Calculated properties

intermetallic YCu4Ga [No. 65], neutral point defect Ga_Cu (8-fold site), 36-atom simulation cell, with respect to the elemental phases / DFT-r2SCAN / E_form -0.52 eV
silver tin selenide (Ag2SnSe3) [No. 43], neutral point defect V_Se (site 1 of 3), 24-atom simulation cell, with respect to the elemental phases / vdW-DF3-opt2 (remark: doubtful: it includes the strain energy of another functional's geometry) / E_form 1.42 eV
ordered In0.125Ga0.75Al0.125P [No. 1], neutral point defect V_Ga (site 4 of 6), 32-atom simulation cell, with respect to the elemental phases / DFT-HSE06 (remark: doubtful: it includes the strain energy of another functional's geometry) / E_form 3.24 eV
intermetallic CoPt6Ni5 [No. 123], neutral point defect V_Pt (next to 2 Co, 6 Ni and 4 Pt), 48-atom simulation cell, with respect to the elemental phases / MACE-MPA-0 (machine-learned potential) / E_form 1.73 eV
TiNi7 [P-6m2], neutral He interstitial, 24-atom cell, Ni-rich / SevenNet-0 (machine-learned potential) / E_form 0.01 eV
silver palladium gold oxide (AgPd2AuO4) [No. 10], neutral point defect V_O (4-fold site), 24-atom simulation cell, with respect to the elemental phases / MACE-MPA-0 (machine-learned potential) / E_form 1.66 eV
ordered GaP0.75As0.25 [No. 17], neutral point defect V_Ga (next to 2 As and 2 P), 32-atom simulation cell, with respect to the elemental phases / PET-OMat-S (machine-learned potential) / E_form 3.50 eV
AgAlO2 (silver aluminium oxide) [No. 122], neutral point defect O_i, 32-atom simulation cell, with respect to the elemental phases / r2SCAN+D3(BJ)-ATM / E_form 1.37 eV
ordered In0.5Ga0.5S0.75Te0.25 [No. 156], neutral point defect Te_S (site 3 of 3), 32-atom simulation cell, with respect to the elemental phases / r2SCAN+D4 / E_form 0.53 eV
intermetallic CrAg8 [No. 139], neutral point defect V_Ag (next to 10 Ag and 2 Cr), 27-site supercell, μ_Cr at the Cr-rich limit / DFT (LDA) (remark: doubtful: it includes the strain energy of another functional's geometry) / E_form 1.55 eV
Pb6S2SeTe3 [C2], neutral O interstitial, 36-atom cell, from the pure elements / vdW-DF2 (remark: doubtful: it includes the strain energy of another functional's geometry) / E_form 0.52 eV
Pd9Au2Ag [P4/mmm], neutral Au vacancy, 24-atom cell, from the pure elements / r2SCAN+D3(BJ)-ATM / E_form 1.69 eV
YZnGa2 [P4/mmm], neutral Zn-on-Y antisite, 32-atom cell, from the pure elements / DFT-HSE06 (remark: doubtful: it includes the strain energy of another functional's geometry) / E_form 3.29 eV
Nb4GaC2P [No. 187], neutral point defect V_C, 32-atom simulation cell, with respect to the elemental phases / DFT-PBEsol / E_form 2.22 eV
Cd6S5Se [P2/m], neutral H interstitial, 48-atom cell, from the pure elements / r2SCAN+SOC (remark: doubtful: it includes the strain energy of another functional's geometry) / E_form 0.84 eV
hafnium zirconium titanium nitride (Hf2Zr4TiN7) [No. 8], neutral point defect V_N (site 4 of 7), 42-atom simulation cell, with respect to the elemental phases / DFT-HSE06 (remark: doubtful: it includes the strain energy of another functional's geometry) / E_form 2.82 eV
ordered Ge0.4Si0.6 [No. 74], neutral point defect Si_i, 50-site supercell, μ_Ge at the Ge-rich limit / SevenNet-0 (machine-learned potential) / E_form 2.03 eV
ordered In0.5Ga0.5P0.25Sb0.75 [No. 8], neutral point defect P_Sb (site 6 of 6), 48-atom simulation cell, with respect to the elemental phases / PET-MAD-S 1.6 (machine-learned potential) / E_form -0.03 eV
zirconium indium nitride (Zr3InN) [No. 63], neutral point defect V_In, 30-atom simulation cell, with respect to the elemental phases / DFT-PBEsol / E_form 2.86 eV
ordered Cd0.75Hg0.25Se [No. 26], neutral point defect Hg_i, 32-atom simulation cell, with respect to the elemental phases / DFT-PBEsol / E_form 1.25 eV
strontium platinum indium germanide (Sr2Pt3InGe4) [No. 115], neutral point defect V_Pt (5-fold site), 30-atom simulation cell, with respect to the elemental phases / DFT-HSE06 (remark: doubtful: it includes the strain energy of another functional's geometry) / E_form 2.65 eV
Co2PtPdSi2 [P4mm], neutral Pd-on-Si antisite (next to 4 Co, 4 Pd and 1 Pt), 24-atom cell, from the pure elements / optPBE-vdW / E_form 2.88 eV
YNi3Zn2 [Cmmm], neutral Ni vacancy (12-fold site), 36-atom cell, from the pure elements / DFT-HSE06 (remark: doubtful: it includes the strain energy of another functional's geometry) / E_form 1.14 eV
magnesium cadmium zinc oxide (MgCd3Zn2O6) [No. 146], neutral point defect V_O (site 1 of 4), 24-atom simulation cell, with respect to the elemental phases / MACE-MPA-0 (machine-learned potential) / E_form 2.68 eV